- tetragonal Ga4AsP2Sb in I-4, #82: DFT-HSE06 energy of mixing from Ga4P3Sb and Ga4As3Sb in the I-42m structure -2.666 meV/atom, hole mass (harmonic mean over directions) 0.172 m_e
- Ga4As2PSb in I-4: DFT-HSE06 energy of mixing from Ga4P3Sb and Ga4As3Sb in the I-42m structure 4.583 meV/atom, hole mass (harmonic mean over directions) 0.142 m_e